Sr2CaAlSi2 (strontium calcium aluminum silicide) (space group Ibam, #72) by r²SCAN => nearest-neighbour bond length d(Al–Si) 2.61 Å, nearest-neighbour bond length d(Ca–Si) 3.01 Å, nearest-neighbour bond length d(Sr–Si) 3.14 Å
Mg5Ag2 (space group Ibam) by r²SCAN => nearest-neighbour bond length d(Mg–Ag) 2.80 Å
La-Zn-Ga compound LaZnGa3 (space group I4mm, #107) by r²SCAN => La 5d partial density of states at the Fermi level per eV per La atom 0.30, La 4f partial density of states at the Fermi level per eV per La atom 0.11, Zn 3d partial density of states at the Fermi level per eV per Zn atom 0.009, Ga 4s partial density of states at the Fermi level per eV per Ga atom 0.046, Ga 4p partial density of states at the Fermi level per eV per Ga atom 0.20
Sr2Pd6CuSi (strontium palladium copper silicide) (space group C2/m, #12) by r²SCAN => product of resistivity and electron mean free path along the least favourable axis 24.6 ×10⁻¹⁶ Ω m²